First-principles data

At the r²SCAN+U level, Ba2CoNbO6 (P4/mbm) shows a density of 6.43 g/cc and an energy relative to competing phases of 17 meV/atom.
According to DFT (r2SCAN), Gd3CON (P3m1) has a density of 8.97 g/cc, an atomisation energy per atom of 6.33 eV atom⁻¹ and a DOS(E_F) of 0.092 per eV per atom.
According to DFT (r2SCAN), NaMnF3 (P1) has a density of 3.41 g/cc and an atomisation energy per atom of 4.30 eV atom⁻¹. In experiments on NaMnF3 (Pnma), the density is 3.492 g/cm³ (X-ray density).
According to DFT (r2SCAN), tetragonal ordered W2Ge0.5Si0.5 (No. 97) has a density of 15.61 g/cc, an energy relative to competing phases of 193 meV/atom, an atomisation energy per atom of 6.62 eV atom⁻¹ and a DOS(E_F) of 0.67 per eV per atom.